Task: estimate the r2SCAN+rVV10 result for trichloro(cyclopentadienyl)hafnium adsorbed on a full inhibitor layer of butanethiol (bound by BuSH → C4H9S* + ½ H2; 6.1 per nm²) on bare Cu(111) (1.48 nm² cell).
Answer: shortest distance from the molecule's Hf to an inhibitor's H 3.30 Å, height of the precursor's Hf above the undisturbed layer's top heavy atom 4.1 Å and net Bader charge of the adsorbed molecule 0.00 e

Q: What does r2SCAN+rVV10 give for tetrakis(tert-butoxo)hafnium adsorbed on a full inhibitor layer of butanal (bound by butanal → C4H7O* + ½ H2; 3.8 per nm²), less one molecule per cell, on bare Ru(0001) (1.57 nm² cell) (remark: the inhibitors move aside, over an unknown barrier)?
A: The shortest distance from the molecule's Hf to an inhibitor's H is 3.00 Å, the height of the precursor's Hf above the undisturbed layer's top heavy atom is 2.0 Å and the net Bader charge of the adsorbed molecule is 0.02 e.